Simulation summary

rVV10 gives Tl substituting for In (site 1 of 4) in In4Ga4Se7Te in P1 (1 in 8) a lattice constant a of 4.032 Å, a lattice constant b of 6.985 Å, a lattice constant c of 16.97 Å, a mean distance from the doped site to its 4 nearest neighbours of 2.789 Å and a change in volume per atom of 0.277 %. r2SCAN+SOC gives the (001) facet of Ag3Sn4 in C2/m (d_slab = 16.6 Å) a theoretical band gap of 0.00 eV. SevenNet-0 (machine-learned potential) predicts that the (110) facet of Y2RuNi in Fm-3m (d_slab = 4.7 Å) has a surface energy of 0.86 J/m2. DFT-PBEsol gives a (10-10)-oriented film of Sr2Pt3Zn6 (thickness: approx. 13 Å, indexing: ordered cell, substitution: Ag for outermost Pt) a mean distance to the nearest neighbour of 2.638 Å, a height between the outermost atoms of 12.05 Å and a distance from a replaced site to the nearest atom of the rest of the film of 2.552 Å. MACE-MPA-0 (machine-learned potential) gives CaGe4O9 in C2 a volume of 12.6 Å³/atom. DFT-PBEsol gives Sn4GeSe5 in I4 a formation energy of -0.40 eV/atom. DFT (r2SCAN) predicts that the (100) facet of BaCuSF in P4/nmm (d_slab = 12.1 Å) has a surface energy of 0.51 J/m2. DFT (r2SCAN) gives S replacing O (next to 1 V) in CaV2O5 in Pmmn (1 in every 20 substituted) (remark: not the ground state; doubtful) a theoretical widest gap near the Fermi level of 0.796 eV. DFT-PBEsol predicts that Mg2NiTe3 in P6_322 (remark: not the ground state; doubtful) has a density of 5.893 g/cm³, a mean distance to the nearest neighbour of 2.827 Å, a lattice constant a of 7.101 Å, a lattice constant c of 6.326 Å, a mean distance from Mg to its 6 nearest neighbours of 2.868 Å and a mean distance from Ni to its 6 nearest neighbours of 2.807 Å. SevenNet-0 (machine-learned potential) predicts that a neutral Ge monovacancy (site 1 of 2) in GeSi2 in P2/m (Ge-rich environment, 48 atoms per supercell) has a formation energy of 2.19 eV. r2SCAN+rVV10 predicts that LaRhNiSnAs in P4/nmm (remark: doubtful: it includes the strain energy of another functional's geometry) has a formation energy of -0.90 eV/atom. DFT-PBEsol predicts that HfTa2N in P4/nmm has a volume of 14.8 Å³/atom. MACE-MPA-0 (machine-learned potential) predicts that Na2NiSe2 in Cmc21 has a shear modulus (Hill average) of 11.97 GPa, a Young's modulus (Hill average) of 31.98 GPa, a highest zone-centre vibration of the computed cell of 279.5 cm⁻¹, a Poisson's ratio (Hill average) of 0.336, a longitudinal speed of sound in a polycrystal of 3.477 km/s and a transverse speed of sound in a polycrystal of 1.728 km/s. hybrid DFT (HSE06) predicts that Sr4Zn4BiAs3F4 in I4mm has a theoretical band gap of 1.19 eV. DFT (r2SCAN) predicts that a neutral Pd monovacancy (6-fold site) in Pd5CuSe8 in I-4m2 (28-atom simulation cell, with respect to the elemental phases) has a formation energy of 2.08 eV. DFT-PBEsol predicts that the (11-20) facet of YGa3Al2 in P-3m1 (d_slab = 6.8 Å) has a surface energy of 1.06 J/m2. DFT-PBEsol gives TiTaMo2 in P4mm a lowest optical phonon at the zone centre (negative if imaginary) of 121.5 cm⁻¹. PBEsol+D3(BJ) predicts that a neutral Ga-on-Si antisite (site 2 of 2) in CuGaSi2O6 in R3 (40-atom cell) (remark: doubtful) has a net spin moment of the cell of 0.001 μB and a largest spin moment on one atom of 0.000 μB. PBEsol+D3(BJ) gives the (100) surface of LaInOSe2 in P4/nmm (4.1 Å film) an electron affinity of 3.44 eV. GAM predicts that Fe6CrMo2Mn3 in Immm (remark: doubtful: it includes the strain energy of another functional's geometry) has an energy of mixing from Fe2CrMn and Fe2MoMn in the Fm-3m structure of 2.554 meV/atom. hybrid DFT (HSE06) predicts that a (10-10)-oriented film of CaHgSn (~8 Å thick, outermost Hg replaced by Ag) (remark: doubtful) has a work function of 4.40 eV. r2SCAN+rVV10 predicts that Co replacing Ga in wurtz-stannite AgCd2GaS4 (1 in every 4 substituted) has a net spin moment of the cell of 4 μB and a largest spin moment on one atom of 2.603 μB. rev-vdW-DF2 gives Sr4Pt2Cu6PbAs7 in Cm (long dopant–dopant distance) (remark: doubtful: it includes the strain energy of another functional's geometry) an interaction energy of the pair (negative for attraction) of -0.228 eV. r2SCAN+rVV10 gives the (11-20) facet of FePt2Au in R-3m (d_slab = 4.1 Å) a work function of 4.87 eV. r2SCAN+SOC gives the (110) surface of Ta4WRu in P4/mmm (4.5 Å film) a density of states within about 0.2 eV of the Fermi level of 1.311 states/eV per atom. hybrid DFT (HSE06) gives MgZn2CrN4 in Pmn2_1 a theoretical widest gap near the Fermi level of 2.232 eV and a theoretical gap between filled and empty levels of 2.232 eV. DFT-PBEsol gives Ag replacing Pd in V2CoPd in P4/mmm (1 in every 8 substituted) a density of states within about 0.4 eV of the Fermi level of 1.070 states/eV per atom. HISS predicts that the (11-20) facet of CaPdSeO6 in P312 (d_slab = 5.0 Å) has an ionization energy of 8.64 eV. DFT-PBEsol predicts that the (0001) surface of BaMn3As3 in P63/m (6.1 Å film) has a largest spin moment on one atom of 2.420 μB. PET-OMat-S (machine-learned potential) predicts that Zn replacing Co in Co2B in I4/mcm (1 in every 16 substituted) has a substitution energy of 0.66 eV. hybrid DFT (HSE06) gives the (11-20) surface of BaPtZnIn in R3m (9.0 Å film) (remark: doubtful) a density of states within about 0.2 eV of the Fermi level of 0.498 states/eV per atom. r2SCAN+rVV10 gives MoPt2-type WPt2 a density of states within about 0.4 eV of the Fermi level of 0.487 states/eV per atom.